First-principles data

crystal, space group, functional, remark, "energy of mixing ΔE_mix (reference states: In2Al2N3As and In2Ga2N3As, both in space group Pm) [meV atom⁻¹]"
AlAsGaIn2N3, "Pm, monoclinic", LDA, doubtful: it includes the strain energy of another functional's geometry, -2.877